Simulation summary

At the r2SCAN+rVV10 level, RuCp2 adsorbed on fluorinated bixbyite In2O3(111), with 3.4 bridging F per nm² (0.56 intact molecules per nm²) shows a nearest nonbonded approach of adsorbate C to surface In of 2.91 Å, a largest change in Ru-C bond length on adsorption of -0.012 Å and a largest change in carbon-carbon bond length on adsorption of 0.010 Å.
At the r2SCAN+rVV10 level, O* on clean β-Si3N4(10-10) (adsorbate loading of 0.76 per nm²) (remark: a bond of the surface opens) shows a total Bader charge summed over the adsorbate atoms, net of nuclear charge of -1.63 e, an E_vac(after adsorption) − E_vac(before adsorption) of -0.35 eV and an unsigned net spin moment of the adsorbate by Hirshfeld population analysis of 0.00 μB.
According to harmonic transition-state theory on rev-vdW-DF2, the reaction CO2* → CO* + O* on Al/Ni-terminated NiAl(110) precovered with 4.3 CO per nm² (0.94 nm² cell) (remark: this method missed its lab check on clean surfaces' barriers; any barrier to entering the layer is left out; the saddle is mainly another motion than the bond's breaking) has a log10 of the unblocked reaction probability per gas-surface encounter at 300 °C (no blocking by the layer) of -1.3.
At the RPBE//r2SCAN+rVV10 level, the etch step (*O)SiF3 + HCl(g) → *OH + SiClF3(g) (HCl breaking the last Si-O back bond; once the site has reacted with 2 HF) on α-cristobalite SiO2(101) with a surface fluorine density of 4.9 nm⁻² (A_cell = 1.63 nm²) (remark: not checked against measurements) shows an energy of adsorption before reaction (negative = favourable) of 0.08 eV, a reaction energy ΔE_r (free reactants → free products) of 0.01 eV, a ΔE on going from isolated reactants to isolated products at the preferred site among those tested of -0.08 eV, a reaction energy before product desorption (relative to isolated reactants) of 0.23 eV and a desorption energy of the gas-phase product of -0.22 eV.
According to optB88-vdW//rev-vdW-DF2, the reaction Si2Cl6* → 2 SiCl3* on Ni-terminated δ-Ni2Si(100) (axes b < a < c) (remark: not checked against measurements) has a reaction energy relative to isolated adsorbed species, without coadsorbate interactions of -1.97 eV.
At the HSE06-D3(BJ)//r2SCAN+rVV10 level, the reaction SiHCl3(g) → SiCl3* + H* (dissociative adsorption) at neighbouring atoms of two dimers in one row (bare Ge and bare Ge) on bare Si(001)-2×1 surface (in-plane supercell area 2.36 nm²) (remark: r2SCAN+rVV10 missed its lab check on barriers; a state with two lone dangling bonds may have a lower, spin-polarized form) shows a forward reaction barrier from the adsorbed state of 0.56 eV, a ΔE‡ measured from the infinitely separated reactants of -0.09 eV, an energy barrier of the reverse step of 1.79 eV and an energetic span δE, max(E_j − E_i) with state j after state i of 0.56 eV.
According to DFT-HSE06, Va_Al in 2H-AlN (charge -2, spin 1/2, about Cs symmetry, nucleus: Al with 4 N at 1.80 to 1.93 Å, 3.76 Å from the atom with the most spin, mean of 4 alike) (remark: the isotropic part lacks core polarization) has an isotropic ²⁷Al HFCC of -1.28 MHz and a b(²⁷Al) = (A_∥ − A_iso)/2 of 0.33 MHz.
At the LAK on r2SCAN geometries level, an O atom (bonded to 3 In and 1 Zn at 2.08 to 2.19 Å) in amorphous indium zinc oxide with an atomic In:Zn ratio of 2:1 (pristine structure from quench run 1) (remark: such values missed their lab check; a learned potential made the glass) shows a ¹⁷O NMR quadrupolar coupling parameter C_Q of 1.31 MHz.
According to DD-RSH-CAM, Li_i in β-MoSi2 (space group P6222) (remark: a lower state may be missing; this method missed its lab check) has a most positive stable charge of 1 e and a minimum stable charge q_min of 0.00 e.
At the r2SCAN+rVV10//rev-vdW-DF2 level, the reaction AlH(N(CH3)2)* → Al(N(CH3)2)* + H* on Al-terminated γ-TiAl(110) (remark: this method puts whole depositions too far uphill; the slab's lower magnetic state isn't used) shows a reaction energy relative to isolated adsorbed species, without coadsorbate interactions of -0.08 eV.
At the DFT-r2SCAN level, an extra In atom in amorphous silicon oxycarbide with 9% C and no H (charge 0, mean over cells' lowest sites) (remark: this method missed its lab check; the glass is a bond-switching model; charge or spin leaves the guest in some cells) shows a nearest-neighbour distance from In of 2.31 Å.
According to r2SCAN+rVV10, polar o-Hf0.5Zr0.5O2 with 6.25% of the cations replaced by Ga and 1.56% of the O sites left vacant as compensation ((111)-oriented film at +2% biaxial strain, single Hf15Zr15Ga2O63 special quasirandom structure) has a mean Born charge of gallium of 3.48 e, a mean Born charge of hafnium of 5.22 e, a mean Born charge of zirconium of 5.28 e and a mean Born charge of oxygen of -2.61 e.
At the ωB97M-V//ωB97X-D3(BJ) level, the gas-phase reaction Ru(chd)(CO)2 + Si(OH)(OSiH3)3 → RuH(OSi(OSiH3)3)(chd)(CO)2 (second reactant: a molecular model of a lone silanol; surface modeled: silica; chd: 1,3-cyclohexadiene) shows an Eckart tunneling correction factor for the highest transition state at 100 °C of 2.7, an Eckart tunneling correction factor for the highest transition state at 200 °C of 1.8, an Eckart tunneling correction factor for the highest transition state at 300 °C of 1.5 and an Eckart tunneling correction factor for the highest transition state at 400 °C of 1.3.
At the DFT-r2SCAN level, F on O's site in amorphous In-Ga-Zn oxide (In:Ga:Zn = 3:2:1) (charge -1, as a fluoride ion, with two electrons trapped near it, with F bonded to Zn at 2.10 Å, In at 2.24 Å) (remark: a learned potential made the glass; in a larger cell the conduction band may take its electrons) shows a highest local vibrational mode frequency of the defect (harmonic, frozen host) of 351 cm⁻¹ and a Bader charge q_Bader of that F of -0.81 e.
At the HSE06 on r2SCAN+rVV10 geometries level, rock salt-type GaN:Sc (16.7% of cations) (cell and ions relaxed to zero stress, single Ga40Sc8N48 SQS cell) (remark: not checked against measurements) shows a valence band offset relative to the wurtzite phase (anion-aligned) of 0.50 eV and a ΔCBM vs. wurtzite, anion alignment of -0.54 eV.
According to PBEsol + transition-state theory with r2SCAN vibrations, hexagonal Al3Y (space group P63/mmc) (0.2 at% Al above stoichiometry) (remark: the same calculation in r2SCAN missed its lab check on diffusion in compounds; a lower path may exist) has a local Arrhenius slope −k_B ∂ln D/∂(1/T) at 300 °C for net-transport, non-tracer D of Al along c of 2.83 eV, a log₁₀ of the c-axis Al diffusivity for net mass transport (not the tracer diffusivity) in cm²/s at 100 °C of -38.1, a log₁₀ of the c-axis Al diffusivity for net mass transport (not the tracer diffusivity) in cm²/s at 300 °C of -24.8 and a log₁₀ of the c-axis Al diffusivity for net mass transport (not the tracer diffusivity) in cm²/s at 400 °C of -21.1.
At the binary-encounter-Bethe (BEB) theory on Hartree-Fock orbitals with an ωB97M-V threshold level, gaseous InH(OEt) (name: ethoxohydridoindium) (remark: not checked against measurements) shows a rate coefficient for ionization by electron impact (Maxwell–Boltzmann distribution, k_BT_e = 2 eV) of 4.4e-16 m³/s, a rate coefficient for ionization by electron impact (Maxwell–Boltzmann distribution, k_BT_e = 3 eV) of 2.8e-15 m³/s, a rate coefficient for ionization by electron impact (Maxwell–Boltzmann distribution, k_BT_e = 5 eV) of 1.6e-14 m³/s and a rate coefficient for ionization by electron impact (Maxwell–Boltzmann distribution, k_BT_e = 10 eV) of 7.8e-14 m³/s.
At the DFT (LDA) level, B1-phase AlN with Mg occupying 16.7% and Ta occupying 8.33% of cation sites (cell and ions relaxed to zero stress, single Al36Mg8Ta4N48 SQS cell) (remark: the same calculation in HSE06 missed its lab check) shows a calculated energy band gap (counting any defect levels) of 1.0 eV.
According to DFT-HSE06, wurtzite AlN with La on 25% of the cation sites, with the dopants confined to every second basal plane (stress-free, Al36La12N48 cell, single domain) (remark: not checked against measurements) has a stress-form piezoelectric constant (e33) of 0.70 C/m2, a stress-form piezoelectric constant (e31) of -0.39 C/m2, a stress-form piezoelectric constant (e15) of -0.62 C/m2 and a substrate-clamped piezoelectric coefficient (e31,f) of -0.63 C/m2.
According to harmonic transition-state theory on rev-vdW-DF2, *MoOCl4 → *MoCl4 + *O on Mo(321) predosed with hydrogen to 10.8 atoms nm⁻² (slab cell with a surface area of 1.11 nm²) (remark: this method missed its lab check on clean surfaces' barriers; it may split as it lands; the barrier may be too high, as the path starts above the reactants' lowest state; the layer rearranges into a higher form than its reference, and a lower one may exist; may be too fast, as any rise to the separated fragments isn't counted; further bonds break past the saddle) has a log10 of the rate constant of the forward reaction in s⁻¹ at 200 °C of 9.0, a log10 of the rate constant of the forward reaction in s⁻¹ at 300 °C of 9.7 and a log10 of the rate constant of the forward reaction in s⁻¹ at 400 °C of 10.2.
According to scalar-relativistic PBE0, the isolated neutral C–Rb diatomic system (lowest electronic state found, relative to the separated-atom limit) (remark: not checked against measurements) has an interatomic potential energy U(r) at r = 1.5 Å of 4.614 eV, an interatomic potential energy U(r) at r = 1.6 Å of 2.941 eV, an interatomic potential energy U(r) at r = 1.8 Å of 0.990 eV, an interatomic potential energy U(r) at r = 2 Å of -0.652 eV and an interatomic potential energy U(r) at r = 2.2 Å of -1.658 eV.
According to HSE06 on r2SCAN+rVV10 geometries, Ce-alloyed polar Pca2₁ Hf0.5Zr0.5O2 with Ce on 6.25% of cation sites ((001) film, ε_xx = ε_yy = +1%, single SQS cell (Hf15Zr15Ce2O64), lowest unconstrained switching pathway found, 32 f.u. switched) has a calculated energy band gap (at the transition state) of 3.8 eV.
According to DFT-r2SCAN, an In atom (neighbours O at 2.08, 2.10 and 2.24 Å; H at 1.68 Å; nearest metal In at 3.37 Å; 1.68 Å from the defect) at an O vacancy holding one H (charge 0; as H on metal; the missing O was bonded to 2 In and 1 Zn; nearest metals In at 1.9 Å, In at 2.3 Å, Zn at 2.4 Å, In at 3.2 Å and Zn at 3.3 Å) in reduced-density amorphous InGaZnO4 (ρ = 5.53 g cm⁻³) (remark: not checked against measurements; a learned potential made the glass; this method's Ga and In couplings were 30 to 70% too small in two measured radicals; the isotropic part lacks core polarization; this form is never the stable one in HSE06) has a ¹¹⁵In Fermi contact hyperfine coupling of -176 MHz, a ¹¹⁵In A-tensor principal value (smallest by absolute value) of -164 MHz, an intermediate-magnitude principal value of the ¹¹⁵In hyperfine tensor of -180 MHz and a largest-magnitude eigenvalue of the In-115 hyperfine matrix of -185 MHz.
According to PBE0-D3(BJ)/SMD//B3LYP-D4, the F⁻ pathway for Si–O cleavage of the SiO_xN_y model cluster SiF3-OSi(NH2)3 in water (associative attack at 1 molar etchant, with 3 more water molecules included explicitly) (remark: this method missed its lab check) has a ΔG‡ at 25 °C (maximum rise in G from the reactants or any prior minimum) of 45.0 kJ mol⁻¹ and a lg(k/s⁻¹) per bond from Eyring theory at 25 °C and c(etchant) = 1 mol/L of 4.9.
According to RPBE-D3//r2SCAN+rVV10, MoO2Cl2 on clean monoclinic HfO2(001) (coverage 0.95 per nm², reacted: split into MoO2Cl (on Hf and O) and Cl (on Hf), 1 Mo-Cl bond opened) (remark: not checked against measurements; the surface is metastable, as it has a lower form; other products may be lower) has an E_ads for reactive adsorption from the gas phase (negative if exothermic) of -3.18 eV.
According to scalar-relativistic PBE0, the isolated neutral Zr–Pt diatomic system (lowest electronic state found, relative to the separated-atom limit) (remark: not checked against measurements) has an interatomic potential energy U(r) at r = 0.8 Å of 659.3 eV, an interatomic potential energy U(r) at r = 0.9 Å of 393.6 eV and an interatomic potential energy U(r) at r = 1 Å of 237.4 eV.
At the rev-vdW-DF2 level, MoO(OH) adsorbed on the (110) facet of Mo5Si3 with Si as the terminating layer shows a smallest bond length between Mo of the adsorbate and Si of the surface of 2.39 Å, a d_min(Mo_ads-Mo_surf) of 2.94 Å, a smallest bond length between O of the adsorbate and Mo of the surface of 1.97 Å, a longest Mo-O bond length in the adsorbate of 2.24 Å and an intramolecular O–H bond length of the adsorbed species of 0.97 Å.
According to DFT-PBEsol, a 5-atom Ir cluster on bare TiN(111), ending in Ti (lowest flat-lying form) (remark: includes a change of the slab's own moment; the slab's magnetism may be an artefact) has a minimum Ir-Ir interatomic distance in the cluster of 2.87 Å, a closest contact with a surface Ti atom of 2.36 Å, a q_B(cluster) of -5.14 e, a total Hirshfeld spin moment of the cluster of 0.0 μB and an adhesion energy relative to the free cluster frozen in its supported geometry (positive = bound) of 33.53 eV.
At the r2SCAN+rVV10 level, a parallel bilayer of MoS2 with its upper layer shifted 1/6 of the cell's long diagonal from AbA AbA stacking (under a vertical pressure of 4 GPa, sites lettered from the bottom, anions in capitals, AbA BcB is at 1/3) (remark: not checked against measurements) shows a H − H(AbA BcB) of 114.34 meV per unit cell, a van der Waals gap (distance between facing atomic planes) of 3.090 Å and an electrostatic potential step Δφ across the slab (vacuum above minus below) of -20.4 mV.
According to PBE0-D3(BJ)//ωB97X-D3(BJ), the gas-phase dissociative electron attachment e⁻ + GeMe3(CH2Ph) → GeMe3⁻ + CH2Ph (remark: not checked against measurements) has an E_th (thermochemical, 0 K) of 1.77 eV.
According to r2SCAN+rVV10 with HSE06 band edges, Ce on W's site in 2H-WS2 (space group P63/mmc) (remark: less sure for a partly filled d or f shell; not checked against measurements) has a trap level E_t − E_v (−/2−) of 0.81 eV and a trap depth E_c − E_t (−/2−) of 0.77 eV.
According to B2GP-PLYP-D3(BJ)//ωB97X-D3(BJ), the gas-phase dissociation SiH3(CH2tBu) → SiH2(CH2tBu) + H (remark: not checked against measurements) has a bond dissociation energy at 0 K of 3.82 eV.